Calculated properties

Ru [No. 194], sodium diffusion by exchange with a vacancy, substituting for Ru, as a complex with a vacant Ru site | RPBE on r2SCAN geometries (remark: not checked against measurements) | activation energy for migration in three dimensions 2.05 eV | maximum saddle-point energy of the dopant-moving jumps, with the lowest dopant–vacancy pair as zero 0.38 eV | binding energy of the solute–vacancy pair (positive values mean binding) 0.50 eV
low-density amorphous InGaZnO<sub>4</sub> (5.24 g/cm³), Ga atom (bonded to 4 O; 3.33 Å from the defect) at an O vacancy holding one H (charge +1; as H on metal; the missing O was bonded to 1 In, 1 Ga and 1 Zn; nearest metals In at 2.1 Å, Zn at 2.4 Å, Ga at 3.3 Å, In at 3.5 Å and Zn at 3.7 Å) | HSE06 on r2SCAN geometries (remark: such values missed their lab check; a learned potential made the glass; includes a lasting rearrangement of the glass) | ⁷¹Ga NMR quadrupolar coupling parameter C_Q 15.2 MHz